Simulation summary

DFT-LDA predicts that a two-dimensional structure of 3R-tungsten(IV) sulfide (R3m) (2 layers) (remark: doubtful) has an electron affinity (EA) of 4.1 eV.
PBEsol+D3(BJ) gives a two-dimensional structure of rhombohedral BiSbSTe2 (R3m) (2 layers) (remark: doubtful) an electron affinity (EA) of 4.4 eV.